Simulation summary

r2SCAN predicts that YRhO₃ (yttrium rhodium oxide) (Cmcm) has a bulk over shear modulus of 2.19, a longitudinal sound speed of 6.96 km/s, a transverse sound speed of 3.71 km/s, a mean sound speed of 4.14 km/s, a Debye temperature of 552 K and a minimum lattice thermal conductivity of 1.6 W/(m K).
r2SCAN gives Hf2Cr3Fe (C2/m) a calculated band gap of 0.00 eV.